Compound	Space group	Case	Functional	Remark	Result
tetragonal TiNbZn$_{2}$	P4/mmm	-	HSE06	-	density of states within about 0.2 eV of the Fermi level 0.479 states/eV per atom; mean Fermi velocity 5.110 10⁵ m/s; shear modulus (Hill average) 69.82 GPa; Young's modulus (Hill average) 178.6 GPa; elastic constant C11 203.1 GPa; elastic constant C12 101.6 GPa
hexagonal TaZn$_{5}$	P$\bar{6}$2m	-	N12	-	density of states within about 0.2 eV of the Fermi level 0.574 states/eV per atom
monoclinic MoO$_{2}$I$_{2}$	C2/c	-	vdW-DF-cx	-	density of states within about 0.2 eV of the Fermi level 0.234 states/eV per atom
Sc3ZnAl2	P4/mmm	-1.5% biaxial strain in the (110) plane	LDA	-	density of states within about 0.2 eV of the Fermi level 0.590 states/eV per atom; energy relative to the unstrained cell 5.321 meV/atom; mean in-plane stress, positive in tension -3.290 GPa
SrNb2Ir2	I4/mmm	-	LDA	-	density of states within about 0.2 eV of the Fermi level 0.510 states/eV per atom
cubic MnCo	Pm$\bar{3}$m	+1.2% biaxial strain in the (110) plane	optB88-vdW	-	density of states within about 0.2 eV of the Fermi level 0.907 states/eV per atom; mean Fermi velocity 3.250 10⁵ m/s; spin polarisation near the Fermi level 80.16 %; largest spin moment on one atom 2.823 μB; energy relative to the unstrained cell 3.689 meV/atom; mean in-plane stress, positive in tension 4.268 GPa
orthorhombic Sc$_{2}$HfN$_{3}$	Immm	-	HSE06	-	density of states within about 0.2 eV of the Fermi level 0.153 states/eV per atom; shear modulus (Hill average) 188.8 GPa; Young's modulus (Hill average) 448.6 GPa; Poisson's ratio (Hill average) 0.188; longitudinal speed of sound in a polycrystal 8.053 km/s; transverse speed of sound in a polycrystal 4.992 km/s
rhombohedral TaMo$_{6}$	R$\bar{3}$m	-2% biaxial strain in the (0001) plane	HSE06	-	density of states within about 0.2 eV of the Fermi level 0.361 states/eV per atom; energy relative to the unstrained cell 18.11 meV/atom; mean in-plane stress, positive in tension -9.083 GPa
orthorhombic YRuIr	Imma	-1.5% biaxial strain in the (001) plane	LDA	-	density of states within about 0.2 eV of the Fermi level 0.958 states/eV per atom
orthorhombic Zr$_{2}$AlSiGe	Imm2	-	HSE06	-	density of states within about 0.2 eV of the Fermi level 0.340 states/eV per atom; shear modulus (Hill average) 79.85 GPa; Young's modulus (Hill average) 199.9 GPa; Poisson's ratio (Hill average) 0.252; longitudinal speed of sound in a polycrystal 6.405 km/s; transverse speed of sound in a polycrystal 3.689 km/s
tetragonal La$_{2}$InSn	P4/mmm	on the lattice of La2InGa	SCAN+rVV10	-	density of states within about 0.2 eV of the Fermi level 0.914 states/eV per atom; mean Fermi velocity 3.573 10⁵ m/s
rhombohedral Y$_{2}$B	R$\bar{3}$m	-	r²SCAN	-	density of states within about 0.2 eV of the Fermi level 1.511 states/eV per atom; mean Fermi velocity 1.785 10⁵ m/s
tetragonal Nb$_{2}$WMo	P4mm	-	SCAN	-	density of states within about 0.2 eV of the Fermi level 0.564 states/eV per atom; mean Fermi velocity 7.701 10⁵ m/s
tetragonal Au$_{2}$In$_{3}$Sb	P$\bar{4}$m2	-	HSE06	-	density of states within about 0.2 eV of the Fermi level 0.310 states/eV per atom
hexagonal NaAlSi	P$\bar{6}$m2	-	WC	-	density of states within about 0.2 eV of the Fermi level 0.246 states/eV per atom; mean Fermi velocity 5.182 10⁵ m/s
tetragonal Zr$_{2}$PtH$_{2}$	I4/mmm	-	revTPSS	-	density of states within about 0.2 eV of the Fermi level 0.693 states/eV per atom
HfZr2TiN2	Pm	-	optB88-vdW	-	density of states within about 0.2 eV of the Fermi level 0.492 states/eV per atom
orthorhombic HfRhNiCu	Pmmm	-	LDA	-	density of states within about 0.2 eV of the Fermi level 0.301 states/eV per atom; mean Fermi velocity 2.872 10⁵ m/s
TaMo5	P2/m	+2% uniaxial strain along [100]	PBEsol	doubtful: it relaxed to a cell whose proportions differ from the given one's by over 8%	density of states within about 0.2 eV of the Fermi level 0.508 states/eV per atom; energy relative to the unstrained cell 5.570 meV/atom; uniaxial stress, positive in tension 5.559 GPa
orthorhombic WNi$_{2}$	Cmcm	-	PBEsol+SOC	-	density of states within about 0.2 eV of the Fermi level 0.476 states/eV per atom
tetragonal Sr$_{2}$Fe$_{2}$OS$_{2}$Br$_{2}$	I4/mmm	-	TM	-	density of states within about 0.2 eV of the Fermi level 0.242 states/eV per atom; spin polarisation near the Fermi level -31.11 %; largest spin moment on one atom 3.431 μB
tetragonal AuB	I4/mmm	on the lattice of PtB	TPSS	-	density of states within about 0.2 eV of the Fermi level 0.435 states/eV per atom; mean Fermi velocity 6.744 10⁵ m/s
trigonal HfZrSe$_{2}$Te$_{2}$	P$\bar{3}$m1	-	SCAN+rVV10	-	density of states within about 0.2 eV of the Fermi level 0.220 states/eV per atom
tetragonal Y$_{2}$CuO$_{2}$	I4/mmm	-	r²SCAN	-	density of states within about 0.2 eV of the Fermi level 0.198 states/eV per atom
tetragonal CsF$_{2}$	I4/mmm	-	AM05	-	density of states within about 0.2 eV of the Fermi level 0.590 states/eV per atom; mean Fermi velocity 3.959 10⁵ m/s
orthorhombic Li$_{5}$AgCu$_{4}$	Cmmm	-0.75% uniaxial strain along [100]	r²SCAN	-	density of states within about 0.2 eV of the Fermi level 0.296 states/eV per atom; energy relative to the unstrained cell 0.187 meV/atom; uniaxial stress, positive in tension -0.566 GPa
monoclinic YScC	P2/m	+0.8% uniaxial strain along [010]	HISS+SOC	-	density of states within about 0.2 eV of the Fermi level 0.303 states/eV per atom; energy relative to the unstrained cell 0.683 meV/atom; uniaxial stress, positive in tension 1.455 GPa
MgIr2Ga	P4/mmm	+0.75% biaxial strain in the (100) plane	r²SCAN	-	density of states within about 0.2 eV of the Fermi level 0.254 states/eV per atom; mean Fermi velocity 9.464 10⁵ m/s; energy relative to the unstrained cell 1.823 meV/atom; mean in-plane stress, positive in tension 2.785 GPa
Sr2PdCuP2	P-6m2	-	HSE06	-	density of states within about 0.2 eV of the Fermi level 0.177 states/eV per atom
trigonal Ti$_{2}$N$_{2}$Se	P$\bar{3}$m1	-	r²SCAN	-	density of states within about 0.2 eV of the Fermi level 0.125 states/eV per atom
TiTaGaC	P-3m1	-	LDA	-	density of states within about 0.2 eV of the Fermi level 0.288 states/eV per atom
Cu2In2Sn	P-3m1	on the lattice of Rh2In2Sn	r²SCAN	-	density of states within about 0.2 eV of the Fermi level 0.327 states/eV per atom; Drude plasma energy (mean over directions) 7.487 eV; Drude plasma energy (in the basal plane) 7.656 eV; Drude plasma energy (along c) 7.136 eV; resistivity times mean free path, ρλ (mean over directions) 9.799 10⁻¹⁶ Ω m²; resistivity times mean free path, ρλ (in the basal plane) 9.372 10⁻¹⁶ Ω m²